compound & symmetry & case & method & result \\
\hline
AlInTe$_{3}$ & P2$_{1}$/c & - & r²SCAN+D4 & calculated VBM–CBM gap 1.0 eV \\
Nb8Ir & I4/mmm & (100) surface, 9.7 Å film & MS1 & electron work function 3.6 eV \\